Sc$_5$SeS$_5$ (space group C2/m) was studied in DFT (PBEsol), where its E$_{form}$ equals -1.98 eV/atom.